| crystal | symmetry | method | result |
|---|---|---|---|
| cubic chromium iron silicide (CrFe4Si3) | Im-3m | GGA-PBE | calculated minimum vertical gap between the valence and conduction bands 0.09 eV |
| orthorhombic YBS3 | Pna2_1 | HSE | calculated minimum vertical gap between the valence and conduction bands 3.35 eV; ρ 3.40 g/cc |